| crystal | symmetry | system | functional | result |
|---|---|---|---|---|
| tetragonal Au$_{3}$Nb$_{2}$ | I4/mmm | - | HSEsol | calculated bandgap energy 0.00 eV |
| tetragonal SnHgCu$_{2}$Te$_{4}$ | I-42m | Pd dopant on a Sn site (Pd$_{\mathrm{Sn}}$), substituted fraction x = 1/4 | r2SCAN+rVV10 | substitution energy E$_{sub}$ 0.75 eV |
| CsI4In2Tl | P2/m, no. 10 | Ba_Cs center, 1-in-4 replacement | DFT-r2SCAN | substitution energy E$_{sub}$ -0.08 eV |
| Zr3Fe2Cu | P4/mmm | - | DFT-PBEsol | DOS within ~0.2 eV of E$_{F}$ 0.739 states/eV per atom |